DFT results

PBEsol predicts that the lead zirconium niobium oxide Pb3ZrNb2O9 (Cm) has a mean distance from the Nb site to its first shell of neighbours of 2.016 Å.